crystal	space group	system	method	substitutional energy [eV]
Ga2SnBi2	I4/mmm	In_Sn, 1 of 5 replaced	DFT-PBEsol	0.06